DFT results

1. Ca8La8Co7MnNb8O48 in P1: r²SCAN+U K0 157 GPa
2. Pr2Pt6Ga in C2/m: r2SCAN K0 160 GPa